DFT results

At the r²SCAN level, AlPd2Ba (P63/mmc) shows a barium 5p occupation number per atom of 6.0, an occupied Ba 5p band centre relative to EF of -13.83 eV, a palladium 4d occupation number per atom of 9.5, an occupied Pd 4d band centre relative to EF of -3.13 eV, an aluminum 3p occupation number per atom of 2.3 and an occupied Al 3p band centre relative to EF of -2.73 eV.

According to r²SCAN, Sr3CoC3N3 (P63/m) has a cobalt 3d occupation number per atom of 7.9, a barycentre of the filled part of the Co 3d band referenced to the valence band edge Ev of -1.95 eV, a carbon 2p occupation number per atom of 2.9, a barycentre of the filled part of the C 2p band referenced to the valence band edge Ev of -5.45 eV, a nitrogen 2p occupation number per atom of 4.0 and a barycentre of the filled part of the N 2p band referenced to the valence band edge Ev of -5.07 eV.

At the r²SCAN level, Pd3Ni2Co4 (C2/m) shows a cobalt 3d occupation number per atom of 7.7, an occupied Co 3d band centre relative to EF of -2.81 eV, a nickel 3d occupation number per atom of 8.8, an occupied Ni 3d band centre relative to EF of -2.05 eV, a palladium 4d occupation number per atom of 9.3 and an occupied Pd 4d band centre relative to EF of -3.42 eV.

According to r²SCAN, Fe2Sr2Si2C (C2/m) has an iron 3d occupation number per atom of 6.9, an occupied Fe 3d band centre relative to EF of -2.19 eV, a silicon 3p occupation number per atom of 3.3, an occupied Si 3p band centre relative to EF of -2.48 eV, a carbon 2p occupation number per atom of 3.4 and an occupied C 2p band centre relative to EF of -3.15 eV.

According to r2SCAN+rVV10, UPb2Tl3Te6 (C2/m) has a uranium 6d occupation number per atom of 2.7, a uranium 5f occupation number per atom of 2.9, a barycentre of the filled part of the U 5f band referenced to the valence band edge Ev of -0.73 eV, a tellurium 5s occupation number per atom of 1.7, a barycentre of the filled part of the Te 5s band referenced to the valence band edge Ev of -10.43 eV and a tellurium 5p occupation number per atom of 4.3.

According to r2SCAN+rVV10, C15H14AuCl2NS2 (C2/c) has a carbon 2p occupation number per atom of 2.8, a barycentre of the filled part of the C 2p band referenced to the valence band edge Ev of -4.15 eV, a sulfur 3p occupation number per atom of 4.1, a barycentre of the filled part of the S 3p band referenced to the valence band edge Ev of -2.84 eV, a chlorine 3p occupation number per atom of 5.5 and a barycentre of the filled part of the Cl 3p band referenced to the valence band edge Ev of -1.63 eV.

According to r²SCAN, Sn2GaY2 (C2/m) has an yttrium 4d occupation number per atom of 2.1, an occupied Y 4d band centre relative to EF of -2.14 eV, a gallium 4s occupation number per atom of 1.1, an occupied Ga 4s band centre relative to EF of -7.07 eV, a gallium 4p occupation number per atom of 2.2 and an occupied Ga 4p band centre relative to EF of -3.44 eV.

According to r²SCAN, InBi3O6 (R-3) has an indium 5p occupation number per atom of 0.7, a barycentre of the filled part of the In 5p band referenced to the valence band edge Ev of -3.61 eV, an oxygen 2p occupation number per atom of 5.0 and a barycentre of the filled part of the O 2p band referenced to the valence band edge Ev of -2.53 eV.

According to r²SCAN, Mn3La11C18 (R-3) has a carbon 2p occupation number per atom of 3.1 and a barycentre of the filled part of the C 2p band referenced to the valence band edge Ev of -4.25 eV.

At the r²SCAN level, In2PtIr (P4/mmm) shows an indium 5p occupation number per atom of 2.1 and an occupied In 5p band centre relative to EF of -4.79 eV.

According to r²SCAN, CrTaP4 (Cm) has a tantalum 5d occupation number per atom of 4.2, an occupied Ta 5d band centre relative to EF of -3.46 eV, a chromium 3d occupation number per atom of 5.2, an occupied Cr 3d band centre relative to EF of -2.46 eV, a phosphorus 3p occupation number per atom of 3.4 and an occupied P 3p band centre relative to EF of -4.08 eV.

According to r²SCAN, FeTi6Te2 (P-62m) has a tellurium 5p occupation number per atom of 4.4 and an occupied Te 5p band centre relative to EF of -5.31 eV.

According to r²SCAN, ZnCu14Ge (Amm2) has a copper 3d occupation number per atom of 9.8, an occupied Cu 3d band centre relative to EF of -3.10 eV, a zinc 3d occupation number per atom of 10, an occupied Zn 3d band centre relative to EF of -8.00 eV, a germanium 4s occupation number per atom of 1.6 and an occupied Ge 4s band centre relative to EF of -9.35 eV.

According to r²SCAN, WNb5Ta2 (I4/mmm) has a tantalum 5d occupation number per atom of 3.9, an occupied Ta 5d band centre relative to EF of -1.66 eV, a niobium 4d occupation number per atom of 4.3, an occupied Nb 4d band centre relative to EF of -1.77 eV, a tungsten 5d occupation number per atom of 4.9 and an occupied W 5d band centre relative to EF of -1.87 eV.

According to r²SCAN, Cr5InS8 (P1) has an indium 5s occupation number per atom of 1.7, a barycentre of the filled part of the In 5s band referenced to the valence band edge Ev of -2.97 eV, an indium 5p occupation number per atom of 1.1, a chromium 3d occupation number per atom of 4.7, a barycentre of the filled part of the Cr 3d band referenced to the valence band edge Ev of -2.14 eV and a sulfur 3p occupation number per atom of 4.6.

At the r²SCAN level, Al8Cr4Ce (I4/mmm) shows an aluminum 3p occupation number per atom of 2.2 and an occupied Al 3p band centre relative to EF of -3.55 eV.

According to r²SCAN, NiGa2S4 (C2) has a nickel 3d occupation number per atom of 8.4, a barycentre of the filled part of the Ni 3d band referenced to the valence band edge Ev of -2.66 eV, a gallium 4s occupation number per atom of 1.0, a barycentre of the filled part of the Ga 4s band referenced to the valence band edge Ev of -8.02 eV, a gallium 4p occupation number per atom of 1.7 and a sulfur 3p occupation number per atom of 4.6.

At the r2SCAN+rVV10 level, AgYSrTe2Se (Cmcm) shows a silver 4d occupation number per atom of 9.8, a barycentre of the filled part of the Ag 4d band referenced to the valence band edge Ev of -4.30 eV, an yttrium 4d occupation number per atom of 1.9, a tellurium 5s occupation number per atom of 1.8, a barycentre of the filled part of the Te 5s band referenced to the valence band edge Ev of -10.72 eV and a tellurium 5p occupation number per atom of 4.9.

At the r²SCAN level, WScSi (Pnma) shows a scandium 3d occupation number per atom of 1.9, an occupied Sc 3d band centre relative to EF of -1.70 eV, a tungsten 5d occupation number per atom of 5.1, an occupied W 5d band centre relative to EF of -2.31 eV, a silicon 3p occupation number per atom of 3.1 and an occupied Si 3p band centre relative to EF of -3.08 eV.

At the r²SCAN level, Y2CoRhAl4 (Amm2) shows an yttrium 4d occupation number per atom of 2.1, an occupied Y 4d band centre relative to EF of -2.31 eV, a cobalt 3d occupation number per atom of 8.0, an occupied Co 3d band centre relative to EF of -1.39 eV, a rhodium 4d occupation number per atom of 8.5 and an occupied Rh 4d band centre relative to EF of -2.93 eV.

According to r2SCAN+rVV10, NpSc2Cs2Te6 (C2/m) has a tellurium 5s occupation number per atom of 1.8, a barycentre of the filled part of the Te 5s band referenced to the valence band edge Ev of -10.13 eV, a tellurium 5p occupation number per atom of 4.7 and a barycentre of the filled part of the Te 5p band referenced to the valence band edge Ev of -1.62 eV.

According to r²SCAN, Ta3NbMn2 (P4/mmm) has a tantalum 5d occupation number per atom of 4.0, an occupied Ta 5d band centre relative to EF of -2.53 eV, a niobium 4d occupation number per atom of 4.3, an occupied Nb 4d band centre relative to EF of -2.09 eV, a manganese 3d occupation number per atom of 5.9 and an occupied Mn 3d band centre relative to EF of -1.89 eV.

At the r2SCAN+rVV10 level, CuI2O6 (P21/m) shows a copper 3d occupation number per atom of 9.2, a barycentre of the filled part of the Cu 3d band referenced to the valence band edge Ev of -2.18 eV, an iodine 5p occupation number per atom of 2.2, a barycentre of the filled part of the I 5p band referenced to the valence band edge Ev of -5.98 eV, an oxygen 2p occupation number per atom of 4.9 and a barycentre of the filled part of the O 2p band referenced to the valence band edge Ev of -3.47 eV.

According to r2SCAN+rVV10, In4MnZnSe8 (P-4) has an indium 5p occupation number per atom of 1.6, a selenium 4p occupation number per atom of 4.6 and a barycentre of the filled part of the Se 4p band referenced to the valence band edge Ev of -2.27 eV.